At the ωB97M-V/SMD//B3LYP-D4 level, the aqueous cleavage of the B-N bond of B(NH2)(OH)-NHB(NH2)2 (a cluster model of boron nitride) by F⁻ (3 further explicit waters, etchant at 1 mol/L, associative path) (remark: this method missed its lab check) shows an electronic energy of the reactant complex relative to the separated reactants of -42.0 kJ/mol, an electronic energy of the first transition state relative to the separated reactants (B-F forms) of 11.1 kJ/mol, an electronic energy of the first intermediate relative to the separated reactants (adduct) of -10.7 kJ/mol, an electronic energy of the second transition state relative to the separated reactants (H transfer) of 22.8 kJ/mol, an electronic energy of the second intermediate relative to the separated reactants (adduct) of 11.2 kJ/mol and an electronic energy of the third transition state relative to the separated reactants (B-N breaks) of 32.8 kJ/mol.
According to rev-vdW-DF2 on r2SCAN+rVV10 geometries, one HF molecule on free-standing monolayer h-BN with a ten-atom hole (two fused rings) whose 8 rim atoms each carry one H (the relaxed defect's two sides differ, and one is called the upper) (remark: r2SCAN+rVV10 missed its lab check on the few such cases measured; partly strain, at r2SCAN+rVV10's lattice constant; only a gas that has settled in a well meets a barrier) has an energy relative to the free gas (at the transition state for passing through) of -0.24 eV.
According to r2SCAN+rVV10, a C atom (in C9H24HfN3; bonded to 3 H and C; one of 3 alike) of the adsorbed product of the step O-H* + Hf(NEtMe)4 → O-Hf(NEtMe)3* + HNEtMe on Si(100)-(2×1), with one OH and one H on each dimer, and every OH on the same side of the row (coverage 0.85 per nm²) (remark: the product may have lower forms) has a bond length C-H of 1.09 Å, a bond length C-C of 1.52 Å and a height above the adsorbate-free surface's top heavy atom of 2.2 Å.
According to r2SCAN on r2SCAN+rVV10 geometries, a surface Ta atom (bonded to H and 5 N; 0.5 Å below the adsorbate-free surface's top heavy atom; one of 3 alike) beside reacted trisilylamine (split into SiH2 (on N and Ta), 3 × H (on Ta) and H4NSi2 (on N and Ta)) on structurally distorted (100)-oriented cubic TaN with a bare surface (coverage 0.65 per nm²) (remark: the thin slab distorts; the surface is metastable, as it has a lower form; other products may be lower) has a Bader charge of Ta (ground state) of 1.88 e, a Bader charge of Ta (with the core hole, counting its charge) of 1.34 e and a range of the initial-state Ta 4f7/2 shifts over the like atoms (highest less lowest) of 0.36 eV.